## SrAl<sub>2</sub>Si<sub>2</sub> (space group P-3m1), aluminum-site gallium (Ga<sub>Al</sub>), 1 in every 12 substituted
PBEsol results
DOS within ~0.4 eV of E<sub>F</sub>: 0.164 states/eV per atom

## SrMgF4 (space group Cmc21), (010) surface, 14.7 Å film
LDA results
remark: doubtful: it includes the strain energy of another functional's geometry
E<sub>surf</sub>: 0.60 J m⁻²

## La<sub>2</sub>SeO<sub>6</sub> (space group C2/c)
MACE-MPA-0+D3(BJ) (machine-learned potential) results
bulk elastic modulus: 116 GPa

## TaNbP2 (space group Imm2)
PBE results
enthalpy of formation: -1.01 eV per atom

## magnesium oxide, (10-10) film, roughly 14 Å in thickness, outermost Mg sites occupied by Ni
PBEsol results
work function φ: 5.55 eV

## TaNb<sub>3</sub>N<sub>4</sub> (space group P-6m2), nitrogen-site fluorine (F<sub>N</sub>) (next to 3 Nb and 3 Ta), 1 in every 16 substituted
PBEsol results
substitution energy E<sub>sub</sub>: 2.51 eV

## (0001)-oriented Cu<sub>3</sub>Sn surface (space group P6<sub>3</sub>/mmc), t<sub>film</sub> = 6.5 Å
r2SCAN+D3(BJ) results
DOS within ~0.2 eV of E<sub>F</sub>: 0.395 states/eV per atom

## (11-20)-oriented wurtzite mercury telluride surface, t<sub>film</sub> = 4.6 Å
HSE06 results
E<sub>vac</sub> − E<sub>CBM</sub>: 3.28 eV
experimental value: HgTe (F-43m): electron affinity 5.5 eV